compound & symmetry & case & experiment & method & remark & mean electron mass [electron masses] \\
\hline
BaCaHgP2 & Cmc21, No. 36 & - & - & DFT-HSE06 & - & 0.19 \\
AlGaSe$_{2}$ & P$\bar{6}$m2 & ε$_{biax}$ = -1% in the (0001) plane & - & rev-vdW-DF2 & - & 0.55 \\
RbSeO$_{2}$F & P2$_{1}$/m & - & - & DFT-r2SCAN & doubtful & 1.16 \\
Be4FeSi & F-43m & - & - & LAK & doubtful & 0.83 \\
Cu$_{2}$Mg$_{2}$Sr$_{3}$As$_{4}$ & P$\bar{3}$m1 & - & - & DFT-HSE06 & - & 0.36 \\
monoclinic benzene (C$_{6}$H$_{6}$) & - & ε$_{biax}$ = -1.5% in the (001) plane & - & mTASK & doubtful & 2.32 \\
V2GaCl6 & C2/m & - & - & r2SCAN+rVV10 & - & 2.30 \\
C10H11NTe & P-1 & at 1 GPa & - & r2SCAN+D4+SOC & - & 1.96 \\
Pb$_{4}$MgSSe$_{4}$ & I4/m & +1% (001) biaxial strain, out-of-plane dimension fixed & - & GLLB-SC & - & 0.24 \\
C$_{3}$HClO$_{3}$ & P2$_{1}$/c & - & - & PBEsol+D3 & - & 4.08 \\
PbPtO4 & I41md & - & - & DFT-r2SCAN & doubtful & 0.34 \\
low cristobalite (silica) & - & [001]–[100] shear strain: +2.25% & SiO2 (amorphous): electron mass = 0.5 m_e (film, tunnelling effective mass, thermally grown thin oxide, Fowler-Nordheim tunnelling) & TPSS & - & 0.57 \\
C$_{6}$H$_{2}$Cl$_{2}$O$_{4}$ & P2$_{1}$/c & - & - & DFT-r2SCAN & - & 3.36 \\
AlGaTeSSe & Pc & +1.12% shear strain between [100] and [010] & - & GLLB-SC & doubtful: the result may have an error that comes from the set-up or the analysis & 1.43 \\
C$_{26}$H$_{8}$I$_{2}$F$_{14}$N$_{2}$O$_{4}$ & P$\bar{1}$ & - & - & r2SCAN+D4 & - & 3.38 \\
InCs$_{2}$H$_{5}$ & P4/mmm & under uniaxial strain of +2% in the [110] direction, other dimensions fixed & - & DFT-PBEsol & - & 0.39 \\